Formula  Space group  Case  Theory  Remark  Result  lab value
dhcp aluminium  P6_3/mmc, no. 194  -  PW91  -  density of states within about 0.2 eV of the Fermi energy 0.406 states/eV per atom; average Fermi velocity 13.01 10⁵ m/s  -
YTiGe  P4/nmm, no. 129  ε_biax = -2.4% in the (001) plane  DFT-LDA  -  density of states within about 0.2 eV of the Fermi energy 1.112 states/eV per atom  -
chromium(III) phosphide  P-6m2, no. 187  -  r2SCAN meta-GGA  -  density of states within about 0.2 eV of the Fermi energy 0.470 states/eV per atom; average Fermi velocity 4.289 10⁵ m/s  -
ordered HfSi0.5Ge0.5  Pmmm, no. 47  cell parameters taken from Ti2SiGe  r2SCAN meta-GGA  -  density of states within about 0.2 eV of the Fermi energy 0.323 states/eV per atom  -
CaLa2HfZn4  R-3m, no. 166  uniaxial strain ∥ [0001]: +1%  GGA-PBEsol  -  density of states within about 0.2 eV of the Fermi energy 0.963 states/eV per atom; total energy per atom referenced to zero strain 0.498 meV per atom; longitudinal stress in uniaxial tension (+) or compression (−) 0.798 GPa  -
VNCl  Cmmm  -  r²SCAN+D3(BJ)-ATM  -  density of states within about 0.2 eV of the Fermi energy 0.191 states/eV per atom; spin polarisation in the vicinity of the Fermi level 40.36 %; highest spin magnetic moment among all atomic sites 1.008 Bohr magnetons  -
L12 PtAu3  -  uniaxial strain ∥ [111]: +0.5%  RPBE  doubtful: the k-mesh, or the interpolation on it, may be too coarse  density of states within about 0.2 eV of the Fermi energy 0.468 states/eV per atom; average Fermi velocity 6.779 10⁵ m/s  -
TaCr3Si4  R3  -  GGA-PBE  -  density of states within about 0.2 eV of the Fermi energy 0.868 states/eV per atom  -
NbWS3Se  P3m1, no. 156  under biaxial strain of +2% in the (0001) plane, other dimensions fixed  DFT-LDA  -  density of states within about 0.2 eV of the Fermi energy 0.471 states/eV per atom  -
ordered Hf0.75Ti0.25N  Pm-3m, no. 221  under biaxial strain of +3% in the (001) plane, other dimensions fixed  GGA-PBEsol  -  density of states within about 0.2 eV of the Fermi energy 0.410 states/eV per atom  -
TaWN2  Imm2  -  WC  -  density of states within about 0.2 eV of the Fermi energy 0.353 states/eV per atom; average Fermi velocity 5.389 10⁵ m/s  -
NiAs-type nickel sulphide  -  -  DFT-LDA  -  density of states within about 0.2 eV of the Fermi energy 0.645 states/eV per atom; average Fermi velocity 3.605 10⁵ m/s  -
TiTaRuCo  F-43m, no. 216  at p = 2 GPa  GGA-PBE  doubtful: the run may have ended in a false, metastable or unconverged electronic or spin state  density of states within about 0.2 eV of the Fermi energy 1.379 states/eV per atom; average Fermi velocity 2.797 10⁵ m/s; highest spin magnetic moment among all atomic sites 0.000 Bohr magnetons  -
TiMoSeTe3  P3m1, no. 156  -  optB86b-vdW  -  density of states within about 0.2 eV of the Fermi energy 0.368 states/eV per atom  -
palladium  -  -  r2SCAN meta-GGA  -  density of states within about 0.2 eV of the Fermi energy 2.071 states/eV per atom; average Fermi velocity 2.922 10⁵ m/s; VRH shear modulus G 42.44 GPa; Hill-averaged Young's modulus 118.4 GPa; elastic constant C11 218.6 GPa; elastic constant C12 173.6 GPa  shear modulus = 44 GPa (fcc), Young's modulus = 117 GPa (cold worked), C11 = 221 GPa (fcc, single crystal), C12 = 176.1 GPa (0 K, adiabatic)
PdAu2Ag2Sb  P-4m2, no. 115  [110]–[001] shear strain: +4.5%  GGA-PBE  -  density of states within about 0.2 eV of the Fermi energy 0.411 states/eV per atom  -